Relaxed structures from a DFT study of these cases:
- a 2-atom Zn cluster on bare Ge(100), with buckled dimers (p(2×2))
- a single Zn adatom on bare Ge(100), with buckled dimers (p(2×2))
- a 3-atom Zn cluster on bare Ge(100), with buckled dimers (p(2×2))
- a 4-atom Zn cluster on bare Ge(100), with buckled dimers (p(2×2))
- a 5-atom Zn cluster on bare Ge(100), with buckled dimers (p(2×2))
- a 6-atom Zn cluster on bare Ge(100), with buckled dimers (p(2×2))

They can include metastable forms and reference structures, such as a clean host or a free molecule. Learned potentials proposed many of the starting structures, and made any amorphous part.

A slab (Ge56H16Zn5), relaxed in r2SCAN+rVV10 with the first 32 atoms held:
77
Lattice="11.3135 0 0 0 11.3135 0 0 0 28.2" pbc="T T F"
H 3.683 0.842 2.007
H 9.322 0.855 2
H 4.815 1.974 2.007
H 10.459 1.992 2
H 0.855 3.665 2
H 6.499 3.683 2.007
H 1.992 4.802 2
H 7.63 4.815 2.007
H 3.665 6.512 2
H 9.34 6.499 2.007
H 4.802 7.648 2
H 10.472 7.63 2.007
H 0.842 9.34 2.007
H 6.512 9.322 2
H 1.974 10.472 2.007
H 7.648 10.459 2
Ge 2.828 0 2.938
Ge 8.485 0 2.938
Ge 0 2.828 2.938
Ge 5.657 2.828 2.938
Ge 2.828 5.657 2.938
Ge 8.485 5.657 2.938
Ge 0 8.485 2.938
Ge 5.657 8.485 2.938
Ge 1.414 1.414 4.352
Ge 7.071 1.414 4.352
Ge 4.243 4.242 4.352
Ge 9.899 4.242 4.352
Ge 1.414 7.071 4.352
Ge 7.071 7.071 4.352
Ge 4.243 9.899 4.352
Ge 9.899 9.899 4.352
Ge 11.303 0.014 5.766
Ge 2.815 2.841 5.758
Ge 8.506 2.8 5.765
Ge 5.643 5.667 5.766
Ge 11.299 5.67 5.759
Ge 2.857 8.463 5.765
Ge 8.438 8.532 5.77
Ge 5.699 11.271 5.764
Ge 4.265 1.392 7.079
Ge 7.097 4.252 7.115
Ge 9.862 7.108 7.11
Ge 1.405 9.873 7.114
Ge 9.876 1.379 7.245
Ge 1.397 4.259 7.189
Ge 4.278 7.093 7.245
Ge 7.065 9.905 7.314
Ge 5.688 2.772 8.466
Ge 8.415 5.743 8.504
Ge 11.227 8.556 8.503
Ge 2.885 11.28 8.466
Ge 11.291 2.852 8.616
Ge 2.805 5.679 8.616
Ge 5.693 8.438 8.797
Ge 8.531 11.277 8.797
Ge 1.438 1.315 9.879
Ge 4.342 4.219 9.883
Ge 9.797 4.342 9.91
Ge 1.315 7.174 9.907
Ge 7.118 1.538 10.118
Ge 4.118 9.85 10.119
Ge 7.225 7.061 10.217
Ge 9.909 9.746 10.218
Ge 4.973 0.683 10.935
Ge 10.787 6.186 11.338
Ge 3.226 2.429 11.401
Ge 7.981 3.436 11.46
Ge 6.051 5.192 11.484
Ge 2.217 8.989 11.46
Ge 0.465 10.923 11.482
Ge 8.945 8.025 11.831
Zn 0.883 1.858 12.465
Zn 10.168 3.309 12.476
Zn 1.055 4.596 12.483
Zn 3.8 4.789 12.464
Zn 2.328 6.803 12.478

A slab (Ge56H16Zn5), relaxed in r2SCAN+rVV10 with the first 32 atoms held:
77
Lattice="11.3135 0 0 0 11.3135 0 0 0 28.2" pbc="T T F"
H 3.683 0.842 2.007
H 9.322 0.855 2
H 4.815 1.974 2.007
H 10.459 1.992 2
H 0.855 3.665 2
H 6.499 3.683 2.007
H 1.992 4.802 2
H 7.63 4.815 2.007
H 3.665 6.512 2
H 9.34 6.499 2.007
H 4.802 7.648 2
H 10.472 7.63 2.007
H 0.842 9.34 2.007
H 6.512 9.322 2
H 1.974 10.472 2.007
H 7.648 10.459 2
Ge 2.828 0 2.938
Ge 8.485 0 2.938
Ge 0 2.828 2.938
Ge 5.657 2.828 2.938
Ge 2.828 5.657 2.938
Ge 8.485 5.657 2.938
Ge 0 8.485 2.938
Ge 5.657 8.485 2.938
Ge 1.414 1.414 4.352
Ge 7.071 1.414 4.352
Ge 4.243 4.242 4.352
Ge 9.899 4.242 4.352
Ge 1.414 7.071 4.352
Ge 7.071 7.071 4.352
Ge 4.243 9.899 4.352
Ge 9.899 9.899 4.352
Ge 11.302 0.015 5.746
Ge 2.821 2.837 5.771
Ge 8.508 2.795 5.762
Ge 0.019 5.644 5.77
Ge 5.641 5.665 5.757
Ge 2.865 8.457 5.767
Ge 8.439 8.536 5.758
Ge 5.665 11.296 5.784
Ge 7.068 4.218 7.089
Ge 9.855 7.086 7.064
Ge 1.424 9.905 7.08
Ge 4.261 1.428 7.155
Ge 9.887 1.366 7.233
Ge 1.438 4.243 7.243
Ge 4.287 7.087 7.253
Ge 7.043 9.903 7.29
Ge 8.424 5.701 8.424
Ge 11.292 8.508 8.414
Ge 2.835 11.284 8.525
Ge 5.668 2.843 8.558
Ge 11.294 2.799 8.636
Ge 2.907 5.634 8.677
Ge 5.707 8.454 8.801
Ge 8.466 11.309 8.763
Ge 9.763 4.276 9.819
Ge 1.392 7.159 9.835
Ge 1.489 1.423 10.04
Ge 4.442 4.291 10.086
Ge 7.09 6.859 10.13
Ge 9.865 9.723 10.083
Ge 4.161 9.906 10.147
Ge 7.121 1.568 10.187
Ge 0.639 10.614 10.922
Ge 4.979 0.738 11.107
Ge 10.965 5.981 11.117
Ge 3.203 2.571 11.408
Ge 8.045 3.499 11.448
Ge 9.057 7.778 11.393
Ge 2.326 8.82 11.462
Ge 6.083 5.25 11.765
Zn 1.76 3.999 12.893
Zn 9.981 3.969 12.897
Zn 1.538 6.917 12.944
Zn 9.996 7.016 13.496
Zn 0.226 5.311 14.228

A slab (Ge56H16Zn5), relaxed in r2SCAN+rVV10 with the first 32 atoms held:
77
Lattice="11.3135 0 0 0 11.3135 0 0 0 28.2" pbc="T T F"
H 3.683 0.842 2.007
H 9.322 0.855 2
H 4.815 1.974 2.007
H 10.459 1.992 2
H 0.855 3.665 2
H 6.499 3.683 2.007
H 1.992 4.802 2
H 7.63 4.815 2.007
H 3.665 6.512 2
H 9.34 6.499 2.007
H 4.802 7.648 2
H 10.472 7.63 2.007
H 0.842 9.34 2.007
H 6.512 9.322 2
H 1.974 10.472 2.007
H 7.648 10.459 2
Ge 2.828 0 2.938
Ge 8.485 0 2.938
Ge 0 2.828 2.938
Ge 5.657 2.828 2.938
Ge 2.828 5.657 2.938
Ge 8.485 5.657 2.938
Ge 0 8.485 2.938
Ge 5.657 8.485 2.938
Ge 1.414 1.414 4.352
Ge 7.071 1.414 4.352
Ge 4.243 4.242 4.352
Ge 9.899 4.242 4.352
Ge 1.414 7.071 4.352
Ge 7.071 7.071 4.352
Ge 4.243 9.899 4.352
Ge 9.899 9.899 4.352
Ge 5.668 11.297 5.746
Ge 11.305 0.017 5.783
Ge 8.531 2.778 5.757
Ge 2.79 2.857 5.766
Ge 0.015 5.648 5.756
Ge 5.638 5.668 5.769
Ge 2.839 8.474 5.77
Ge 8.461 8.519 5.76
Ge 4.232 1.409 7.076
Ge 7.116 4.227 7.064
Ge 9.899 7.093 7.086
Ge 4.222 7.07 7.243
Ge 1.397 9.885 7.151
Ge 7.082 9.945 7.234
Ge 9.927 1.411 7.288
Ge 1.37 4.229 7.253
Ge 5.676 2.806 8.411
Ge 8.545 5.614 8.425
Ge 2.824 0.028 8.523
Ge 11.301 8.469 8.548
Ge 5.681 8.509 8.641
Ge 2.754 5.678 8.674
Ge 8.503 0.007 8.759
Ge 11.259 2.863 8.797
Ge 4.272 4.16 9.836
Ge 7.205 7.029 9.831
Ge 4.17 9.888 10.039
Ge 1.495 1.414 10.14
Ge 7.107 1.595 10.08
Ge 9.876 4.453 10.131
Ge 1.216 7.023 10.076
Ge 9.853 9.748 10.175
Ge 5.021 0.698 10.915
Ge 5.998 5.335 11.137
Ge 0.675 10.584 11.097
Ge 3.334 2.493 11.448
Ge 7.904 3.542 11.394
Ge 8.948 7.811 11.432
Ge 2.442 8.751 11.4
Ge 10.898 6.061 11.758
Zn 3.819 7.312 12.917
Zn 7.084 7.332 12.947
Zn 4.141 4.328 12.975
Zn 6.959 4.252 13.518
Zn 5.435 6.008 14.137

A slab (Ge56H16Zn5), relaxed in r2SCAN+rVV10 with the first 32 atoms held:
77
Lattice="11.3135 0 0 0 11.3135 0 0 0 28.2" pbc="T T F"
H 3.683 0.842 2.007
H 9.322 0.855 2
H 4.815 1.974 2.007
H 10.459 1.992 2
H 0.855 3.665 2
H 6.499 3.683 2.007
H 1.992 4.802 2
H 7.63 4.815 2.007
H 3.665 6.512 2
H 9.34 6.499 2.007
H 4.802 7.648 2
H 10.472 7.63 2.007
H 0.842 9.34 2.007
H 6.512 9.322 2
H 1.974 10.472 2.007
H 7.648 10.459 2
Ge 2.828 0 2.938
Ge 8.485 0 2.938
Ge 0 2.828 2.938
Ge 5.657 2.828 2.938
Ge 2.828 5.657 2.938
Ge 8.485 5.657 2.938
Ge 0 8.485 2.938
Ge 5.657 8.485 2.938
Ge 1.414 1.414 4.352
Ge 7.071 1.414 4.352
Ge 4.243 4.242 4.352
Ge 9.899 4.242 4.352
Ge 1.414 7.071 4.352
Ge 7.071 7.071 4.352
Ge 4.243 9.899 4.352
Ge 9.899 9.899 4.352
Ge 11.289 0.009 5.755
Ge 8.515 2.791 5.757
Ge 2.776 2.878 5.754
Ge 0.032 5.638 5.764
Ge 5.649 5.673 5.756
Ge 2.858 8.45 5.758
Ge 8.475 8.497 5.763
Ge 5.666 11.31 5.76
Ge 4.226 1.465 7.066
Ge 7.076 4.218 7.082
Ge 9.914 7.057 7.112
Ge 1.414 9.886 7.08
Ge 9.914 1.405 7.248
Ge 4.242 7.047 7.243
Ge 7.078 9.905 7.219
Ge 1.403 4.263 7.289
Ge 2.794 0.044 8.411
Ge 5.576 2.91 8.457
Ge 8.535 5.587 8.467
Ge 0.02 8.475 8.515
Ge 5.682 8.474 8.644
Ge 8.464 0.016 8.69
Ge 0.001 2.802 8.736
Ge 2.878 5.629 8.757
Ge 6.944 1.546 9.897
Ge 7.142 6.93 9.913
Ge 4.149 9.978 9.86
Ge 1.64 1.506 10.067
Ge 4.276 4.123 10.144
Ge 9.726 4.127 10.135
Ge 1.492 7.197 10.1
Ge 9.904 9.823 10.063
Ge 10.684 6.254 10.917
Ge 0.747 10.699 10.874
Ge 5.049 0.568 11.284
Ge 6.132 5.186 11.447
Ge 8.903 7.952 11.392
Ge 2.517 8.999 11.532
Ge 7.878 3.19 11.593
Ge 3.279 2.425 11.741
Zn 7.426 0.77 12.477
Zn 6.061 7.423 12.468
Zn 4.906 9.656 12.509
Zn 7.639 9.635 12.738
Zn 6.11 10.52 14.597

A slab (Ge56H16Zn5), relaxed in r2SCAN+rVV10 with the first 32 atoms held:
77
Lattice="11.3135 0 0 0 11.3135 0 0 0 28.2" pbc="T T F"
H 3.683 0.842 2.007
H 9.322 0.855 2
H 4.815 1.974 2.007
H 10.459 1.992 2
H 0.855 3.665 2
H 6.499 3.683 2.007
H 1.992 4.802 2
H 7.63 4.815 2.007
H 3.665 6.512 2
H 9.34 6.499 2.007
H 4.802 7.648 2
H 10.472 7.63 2.007
H 0.842 9.34 2.007
H 6.512 9.322 2
H 1.974 10.472 2.007
H 7.648 10.459 2
Ge 2.828 0 2.938
Ge 8.485 0 2.938
Ge 0 2.828 2.938
Ge 5.657 2.828 2.938
Ge 2.828 5.657 2.938
Ge 8.485 5.657 2.938
Ge 0 8.485 2.938
Ge 5.657 8.485 2.938
Ge 1.414 1.414 4.352
Ge 7.071 1.414 4.352
Ge 4.243 4.242 4.352
Ge 9.899 4.242 4.352
Ge 1.414 7.071 4.352
Ge 7.071 7.071 4.352
Ge 4.243 9.899 4.352
Ge 9.899 9.899 4.352
Ge 11.276 0.014 5.76
Ge 8.491 2.79 5.756
Ge 2.816 2.86 5.758
Ge 0.033 5.656 5.757
Ge 5.633 5.654 5.756
Ge 2.849 8.443 5.758
Ge 8.474 8.523 5.758
Ge 5.688 11.307 5.764
Ge 4.279 1.461 7.102
Ge 7.035 4.19 7.104
Ge 9.92 7.098 7.099
Ge 1.378 9.855 7.078
Ge 1.435 4.278 7.239
Ge 4.24 7.038 7.241
Ge 7.103 9.926 7.25
Ge 9.864 1.398 7.253
Ge 2.823 11.309 8.343
Ge 8.476 5.647 8.378
Ge 5.632 2.831 8.597
Ge 11.287 2.868 8.604
Ge 5.708 8.446 8.61
Ge 11.284 8.522 8.569
Ge 8.471 0.018 8.799
Ge 2.86 5.632 8.767
Ge 1.466 1.361 9.811
Ge 4.189 9.946 9.797
Ge 7.16 6.945 9.925
Ge 9.739 4.246 9.955
Ge 1.407 7.155 10.109
Ge 7.006 1.525 10.165
Ge 4.364 4.223 10.195
Ge 9.902 9.808 10.173
Ge 10.539 6.364 10.891
Ge 5.047 0.417 11.302
Ge 3.2 2.285 11.332
Ge 2.434 9.069 11.325
Ge 0.576 10.88 11.288
Ge 7.991 3.371 11.546
Ge 6.195 5.27 11.566
Ge 8.777 8.025 11.557
Zn 10.142 2.704 12.518
Zn 6.173 7.59 12.506
Zn 1.031 1.749 12.588
Zn 4.69 9.493 12.55
Zn 2.835 11.279 12.85

A slab (Ge56H16Zn5), relaxed in r2SCAN+rVV10 with the first 32 atoms held:
77
Lattice="11.3135 0 0 0 11.3135 0 0 0 28.2" pbc="T T F"
H 3.683 0.842 2.007
H 9.322 0.855 2
H 4.815 1.974 2.007
H 10.459 1.992 2
H 0.855 3.665 2
H 6.499 3.683 2.007
H 1.992 4.802 2
H 7.63 4.815 2.007
H 3.665 6.512 2
H 9.34 6.499 2.007
H 4.802 7.648 2
H 10.472 7.63 2.007
H 0.842 9.34 2.007
H 6.512 9.322 2
H 1.974 10.472 2.007
H 7.648 10.459 2
Ge 2.828 0 2.938
Ge 8.485 0 2.938
Ge 0 2.828 2.938
Ge 5.657 2.828 2.938
Ge 2.828 5.657 2.938
Ge 8.485 5.657 2.938
Ge 0 8.485 2.938
Ge 5.657 8.485 2.938
Ge 1.414 1.414 4.352
Ge 7.071 1.414 4.352
Ge 4.243 4.242 4.352
Ge 9.899 4.242 4.352
Ge 1.414 7.071 4.352
Ge 7.071 7.071 4.352
Ge 4.243 9.899 4.352
Ge 9.899 9.899 4.352
Ge 11.295 0.019 5.74
Ge 2.815 2.844 5.768
Ge 8.503 2.8 5.76
Ge 0.021 5.639 5.76
Ge 5.642 5.667 5.754
Ge 2.871 8.45 5.762
Ge 8.441 8.534 5.753
Ge 5.67 11.294 5.774
Ge 4.262 1.426 7.136
Ge 7.06 4.221 7.097
Ge 9.859 7.082 7.055
Ge 1.423 9.906 7.062
Ge 9.886 1.375 7.233
Ge 1.433 4.245 7.244
Ge 4.288 7.079 7.26
Ge 7.047 9.906 7.288
Ge 8.429 5.705 8.426
Ge 11.292 8.501 8.393
Ge 5.657 2.842 8.547
Ge 2.833 11.286 8.49
Ge 11.287 2.809 8.637
Ge 2.905 5.628 8.681
Ge 8.464 0.004 8.754
Ge 5.717 8.45 8.789
Ge 9.752 4.277 9.834
Ge 1.395 7.174 9.827
Ge 1.494 1.419 10.015
Ge 4.427 4.269 10.094
Ge 7.103 6.864 10.135
Ge 9.878 9.724 10.053
Ge 4.154 9.918 10.105
Ge 7.124 1.594 10.179
Ge 0.66 10.604 10.888
Ge 4.96 0.766 11.057
Ge 10.962 6.005 11.093
Ge 3.177 2.562 11.428
Ge 9.066 7.794 11.381
Ge 8.041 3.503 11.478
Ge 2.339 8.84 11.456
Ge 6.077 5.247 11.748
Zn 1.708 4.032 12.851
Zn 9.975 4.013 12.906
Zn 1.514 6.94 12.928
Zn 10.013 7.033 13.475
Zn 0.224 5.343 14.231

A slab (Ge56H16Zn5), relaxed in r2SCAN+rVV10 with the first 32 atoms held:
77
Lattice="11.3135 0 0 0 11.3135 0 0 0 28.2" pbc="T T F"
H 3.683 0.842 2.007
H 9.322 0.855 2
H 4.815 1.974 2.007
H 10.459 1.992 2
H 0.855 3.665 2
H 6.499 3.683 2.007
H 1.992 4.802 2
H 7.63 4.815 2.007
H 3.665 6.512 2
H 9.34 6.499 2.007
H 4.802 7.648 2
H 10.472 7.63 2.007
H 0.842 9.34 2.007
H 6.512 9.322 2
H 1.974 10.472 2.007
H 7.648 10.459 2
Ge 2.828 0 2.938
Ge 8.485 0 2.938
Ge 0 2.828 2.938
Ge 5.657 2.828 2.938
Ge 2.828 5.657 2.938
Ge 8.485 5.657 2.938
Ge 0 8.485 2.938
Ge 5.657 8.485 2.938
Ge 1.414 1.414 4.352
Ge 7.071 1.414 4.352
Ge 4.243 4.242 4.352
Ge 9.899 4.242 4.352
Ge 1.414 7.071 4.352
Ge 7.071 7.071 4.352
Ge 4.243 9.899 4.352
Ge 9.899 9.899 4.352
Ge 5.675 11.294 5.74
Ge 11.301 0.018 5.775
Ge 8.53 2.779 5.755
Ge 2.787 2.862 5.763
Ge 0.014 5.647 5.755
Ge 5.638 5.672 5.761
Ge 2.842 8.469 5.769
Ge 8.466 8.514 5.761
Ge 4.238 1.41 7.062
Ge 7.114 4.233 7.057
Ge 9.908 7.095 7.097
Ge 1.397 9.888 7.139
Ge 4.226 7.066 7.244
Ge 7.083 9.939 7.234
Ge 9.925 1.405 7.289
Ge 1.368 4.232 7.259
Ge 5.679 2.814 8.395
Ge 8.541 5.612 8.428
Ge 2.828 0.03 8.491
Ge -0.001 8.474 8.551
Ge 5.682 8.505 8.638
Ge 2.751 5.682 8.679
Ge 11.254 2.861 8.792
Ge 8.504 11.311 8.757
Ge 4.258 4.138 9.829
Ge 7.215 7.037 9.839
Ge 4.162 9.893 10.015
Ge 1.5 1.388 10.107
Ge 7.093 1.593 10.057
Ge 9.867 4.447 10.134
Ge 1.23 7.04 10.09
Ge 9.84 9.719 10.188
Ge 5 0.704 10.886
Ge 6.005 5.307 11.091
Ge 0.692 10.54 11.059
Ge 7.903 3.522 11.388
Ge 2.476 8.749 11.423
Ge 3.322 2.464 11.454
Ge 8.937 7.798 11.476
Ge 10.9 6.059 11.747
Zn 3.915 7.26 12.859
Zn 4.21 4.303 12.951
Zn 7.068 7.227 12.959
Zn 6.928 4.284 13.468
Zn 5.414 5.973 14.24

A slab (Ge56H16Zn5), relaxed in PBEsol with the first 32 atoms held:
77
Lattice="11.3135 0 0 0 11.3135 0 0 0 28.2" pbc="T T F"
H 3.683 0.842 2.007
H 9.322 0.855 2
H 4.815 1.974 2.007
H 10.459 1.992 2
H 0.855 3.665 2
H 6.499 3.683 2.007
H 1.992 4.802 2
H 7.63 4.815 2.007
H 3.665 6.512 2
H 9.34 6.499 2.007
H 4.802 7.648 2
H 10.472 7.63 2.007
H 0.842 9.34 2.007
H 6.512 9.322 2
H 1.974 10.472 2.007
H 7.648 10.459 2
Ge 2.828 0 2.938
Ge 8.485 0 2.938
Ge 0 2.828 2.938
Ge 5.657 2.828 2.938
Ge 2.828 5.657 2.938
Ge 8.485 5.657 2.938
Ge 0 8.485 2.938
Ge 5.657 8.485 2.938
Ge 1.414 1.414 4.352
Ge 7.071 1.414 4.352
Ge 4.243 4.242 4.352
Ge 9.899 4.242 4.352
Ge 1.414 7.071 4.352
Ge 7.071 7.071 4.352
Ge 4.243 9.899 4.352
Ge 9.899 9.899 4.352
Ge 11.278 0.01 5.768
Ge 8.49 2.789 5.762
Ge 2.818 2.857 5.764
Ge 0.034 5.656 5.761
Ge 5.63 5.656 5.758
Ge 2.847 8.443 5.764
Ge 8.475 8.523 5.762
Ge 5.688 11.307 5.771
Ge 4.274 1.452 7.122
Ge 7.019 4.182 7.11
Ge 9.913 7.091 7.109
Ge 1.361 9.835 7.099
Ge 1.435 4.275 7.244
Ge 4.234 7.035 7.249
Ge 9.861 1.392 7.262
Ge 7.106 9.927 7.257
Ge 8.471 5.632 8.382
Ge 2.809 11.296 8.364
Ge 5.627 2.828 8.625
Ge 11.28 2.87 8.612
Ge 5.713 8.438 8.615
Ge 11.267 8.504 8.613
Ge 8.471 0.017 8.815
Ge 2.862 5.624 8.778
Ge 1.463 1.369 9.832
Ge 4.204 9.943 9.816
Ge 7.156 6.932 9.932
Ge 9.737 4.247 9.97
Ge 1.432 7.151 10.147
Ge 7.023 1.539 10.189
Ge 4.372 4.238 10.225
Ge 9.886 9.806 10.211
Ge 10.539 6.386 10.879
Ge 5.046 0.431 11.306
Ge 0.577 10.873 11.313
Ge 3.201 2.295 11.352
Ge 2.449 9.073 11.358
Ge 7.998 3.39 11.584
Ge 6.196 5.285 11.617
Ge 8.758 8.015 11.58
Zn 10.161 2.698 12.509
Zn 6.211 7.629 12.506
Zn 1.041 1.732 12.602
Zn 4.696 9.509 12.56
Zn 2.85 11.289 12.866

A slab (Ge56H16Zn5), relaxed in rev-vdW-DF2 with the first 32 atoms held:
77
Lattice="11.3135 0 0 0 11.3135 0 0 0 28.2" pbc="T T F"
H 3.683 0.842 2.007
H 9.322 0.855 2
H 4.815 1.974 2.007
H 10.459 1.992 2
H 0.855 3.665 2
H 6.499 3.683 2.007
H 1.992 4.802 2
H 7.63 4.815 2.007
H 3.665 6.512 2
H 9.34 6.499 2.007
H 4.802 7.648 2
H 10.472 7.63 2.007
H 0.842 9.34 2.007
H 6.512 9.322 2
H 1.974 10.472 2.007
H 7.648 10.459 2
Ge 2.828 0 2.938
Ge 8.485 0 2.938
Ge 0 2.828 2.938
Ge 5.657 2.828 2.938
Ge 2.828 5.657 2.938
Ge 8.485 5.657 2.938
Ge 0 8.485 2.938
Ge 5.657 8.485 2.938
Ge 1.414 1.414 4.352
Ge 7.071 1.414 4.352
Ge 4.243 4.242 4.352
Ge 9.899 4.242 4.352
Ge 1.414 7.071 4.352
Ge 7.071 7.071 4.352
Ge 4.243 9.899 4.352
Ge 9.899 9.899 4.352
Ge 11.28 0.011 5.796
Ge 8.492 2.791 5.792
Ge 2.819 2.853 5.794
Ge 0.029 5.658 5.791
Ge 5.634 5.657 5.791
Ge 2.847 8.449 5.796
Ge 8.474 8.522 5.796
Ge 5.685 11.307 5.802
Ge 4.28 1.459 7.185
Ge 7.036 4.192 7.173
Ge 9.92 7.098 7.175
Ge 1.371 9.851 7.162
Ge 9.868 1.395 7.313
Ge 1.431 4.272 7.293
Ge 4.245 7.048 7.304
Ge 7.099 9.924 7.317
Ge 8.476 5.649 8.492
Ge 2.818 11.306 8.47
Ge 5.637 2.835 8.708
Ge 11.287 2.864 8.701
Ge 5.711 8.447 8.725
Ge 11.279 8.517 8.693
Ge 2.855 5.636 8.834
Ge 8.477 0.012 8.884
Ge 1.461 1.371 9.972
Ge 4.174 9.927 9.963
Ge 9.724 4.216 10.09
Ge 7.16 6.95 10.079
Ge 1.417 7.135 10.239
Ge 7.025 1.515 10.293
Ge 4.359 4.258 10.309
Ge 9.888 9.815 10.319
Ge 10.536 6.344 11.049
Ge 5.049 0.429 11.451
Ge 3.199 2.332 11.496
Ge 2.43 9.038 11.532
Ge 0.564 10.89 11.474
Ge 7.977 3.366 11.717
Ge 6.174 5.287 11.744
Ge 8.767 8.038 11.758
Zn 1.052 1.794 12.83
Zn 10.121 2.704 12.781
Zn 6.195 7.603 12.766
Zn 4.7 9.517 12.792
Zn 2.844 11.301 13.113

A slab (Ge56H16Zn5), relaxed in PBEsol with the first 32 atoms held:
77
Lattice="11.3135 0 0 0 11.3135 0 0 0 28.2" pbc="T T F"
H 3.683 0.842 2.007
H 9.322 0.855 2
H 4.815 1.974 2.007
H 10.459 1.992 2
H 0.855 3.665 2
H 6.499 3.683 2.007
H 1.992 4.802 2
H 7.63 4.815 2.007
H 3.665 6.512 2
H 9.34 6.499 2.007
H 4.802 7.648 2
H 10.472 7.63 2.007
H 0.842 9.34 2.007
H 6.512 9.322 2
H 1.974 10.472 2.007
H 7.648 10.459 2
Ge 2.828 0 2.938
Ge 8.485 0 2.938
Ge 0 2.828 2.938
Ge 5.657 2.828 2.938
Ge 2.828 5.657 2.938
Ge 8.485 5.657 2.938
Ge 0 8.485 2.938
Ge 5.657 8.485 2.938
Ge 1.414 1.414 4.352
Ge 7.071 1.414 4.352
Ge 4.243 4.242 4.352
Ge 9.899 4.242 4.352
Ge 1.414 7.071 4.352
Ge 7.071 7.071 4.352
Ge 4.243 9.899 4.352
Ge 9.899 9.899 4.352
Ge 11.296 0.015 5.744
Ge 2.815 2.846 5.774
Ge 8.502 2.801 5.766
Ge 0.022 5.638 5.765
Ge 5.645 5.665 5.761
Ge 2.871 8.449 5.767
Ge 8.438 8.537 5.759
Ge 5.668 11.298 5.779
Ge 7.061 4.219 7.118
Ge 9.866 7.088 7.062
Ge 1.426 9.907 7.078
Ge 4.264 1.431 7.153
Ge 9.885 1.371 7.233
Ge 1.435 4.25 7.255
Ge 4.293 7.084 7.265
Ge 7.043 9.911 7.297
Ge 8.435 5.715 8.444
Ge 11.291 8.505 8.419
Ge 2.832 11.29 8.512
Ge 5.661 2.836 8.587
Ge 11.291 2.8 8.638
Ge 2.918 5.628 8.692
Ge 8.463 0.008 8.764
Ge 5.712 8.456 8.801
Ge 9.74 4.249 9.842
Ge 1.428 7.189 9.846
Ge 1.5 1.436 10.035
Ge 4.425 4.275 10.126
Ge 7.078 6.855 10.149
Ge 9.864 9.726 10.074
Ge 4.154 9.928 10.126
Ge 7.148 1.602 10.22
Ge 0.672 10.598 10.867
Ge 4.948 0.802 11.053
Ge 10.972 5.995 11.08
Ge 9.059 7.775 11.388
Ge 3.155 2.592 11.476
Ge 8.045 3.521 11.526
Ge 2.343 8.85 11.498
Ge 6.076 5.248 11.782
Zn 1.576 4.08 12.795
Zn 10.008 4.11 12.899
Zn 1.428 6.963 12.934
Zn 10.002 6.982 13.467
Zn 0.236 5.361 14.381

A slab (Ge56H16Zn5), relaxed in rev-vdW-DF2 with the first 32 atoms held:
77
Lattice="11.3135 0 0 0 11.3135 0 0 0 28.2" pbc="T T F"
H 3.683 0.842 2.007
H 9.322 0.855 2
H 4.815 1.974 2.007
H 10.459 1.992 2
H 0.855 3.665 2
H 6.499 3.683 2.007
H 1.992 4.802 2
H 7.63 4.815 2.007
H 3.665 6.512 2
H 9.34 6.499 2.007
H 4.802 7.648 2
H 10.472 7.63 2.007
H 0.842 9.34 2.007
H 6.512 9.322 2
H 1.974 10.472 2.007
H 7.648 10.459 2
Ge 2.828 0 2.938
Ge 8.485 0 2.938
Ge 0 2.828 2.938
Ge 5.657 2.828 2.938
Ge 2.828 5.657 2.938
Ge 8.485 5.657 2.938
Ge 0 8.485 2.938
Ge 5.657 8.485 2.938
Ge 1.414 1.414 4.352
Ge 7.071 1.414 4.352
Ge 4.243 4.242 4.352
Ge 9.899 4.242 4.352
Ge 1.414 7.071 4.352
Ge 7.071 7.071 4.352
Ge 4.243 9.899 4.352
Ge 9.899 9.899 4.352
Ge 11.302 0.011 5.773
Ge 2.813 2.848 5.806
Ge 8.501 2.802 5.795
Ge 0.018 5.641 5.798
Ge 5.647 5.662 5.792
Ge 2.869 8.451 5.8
Ge 8.443 8.533 5.789
Ge 5.662 11.302 5.81
Ge 9.858 7.083 7.133
Ge 1.419 9.9 7.145
Ge 4.256 1.429 7.218
Ge 7.059 4.211 7.179
Ge 9.891 1.373 7.282
Ge 1.429 4.251 7.312
Ge 4.288 7.076 7.319
Ge 7.042 9.908 7.342
Ge 8.425 5.707 8.543
Ge 11.29 8.497 8.522
Ge 2.822 11.289 8.61
Ge 5.663 2.828 8.677
Ge 11.282 2.805 8.726
Ge 8.472 0.002 8.83
Ge 2.908 5.63 8.782
Ge 5.717 8.449 8.874
Ge 9.755 4.268 9.978
Ge 1.421 7.183 9.988
Ge 1.486 1.444 10.158
Ge 4.431 4.288 10.235
Ge 9.854 9.727 10.197
Ge 4.173 9.921 10.228
Ge 7.167 1.58 10.324
Ge 7.064 6.856 10.274
Ge 0.659 10.609 11.04
Ge 4.985 0.762 11.223
Ge 10.998 5.977 11.286
Ge 9.063 7.767 11.544
Ge 3.174 2.581 11.609
Ge 8.039 3.517 11.654
Ge 2.374 8.838 11.654
Ge 6.036 5.277 11.955
Zn 1.65 4.048 13.068
Zn 9.985 3.998 13.148
Zn 1.51 6.953 13.21
Zn 9.973 7.062 13.729
Zn 0.203 5.35 14.615
